DFT results

[DFT-r2SCAN] monoclinic InGaZnO4 in P2/m, monoclinic, Sb substitutional on Ga (Sb_Ga), cation-ordered structure, lowest-energy configuration for each charge state (remark: not checked against measurements): transition level above valence band (+2/0) = 1.62 eV, pressure coefficient of the transition level's height above the valence band (+2/0) = -2 meV/GPa, pressure coefficient of the transition level's depth below the conduction band (+2/0) = 22 meV/GPa
[DFT-HSE06] rutile GeO2, Cl at an interstitial site (Cl_i) (remark: a lower state may be missing; the host's gap may be too narrow; this method missed its lab check): transition level above valence band (+3/+1) = 1.28 eV, transition level below conduction band (+3/+1) = 2.53 eV, transition level above valence band (+1/-1) = 3.31 eV, transition level below conduction band (+1/-1) = 0.49 eV
[r²SCAN with HSE06 band edges] wurtzite BeO, C substitutional on O (C_O) (remark: an unsure finite-size correction; the carriers may be the host's own; a charge may not be stable; the host's gap may be too narrow): transition level above valence band (+6/+4) = 0.70 eV, transition level below conduction band (+6/+4) = 8.87 eV
[DD-RSH-CAM] orthorhombic Si2ON2 in Cmc21, orthorhombic, Sr substitutional on Si (Sr_Si) (remark: a charge may not be stable; the host's gap may be too wide): transition level above valence band (+4/+3) = 0.14 eV, transition level below conduction band (+4/+3) = 7.97 eV, transition level above valence band (-1/-2) = 4.00 eV, transition level below conduction band (-1/-2) = 4.11 eV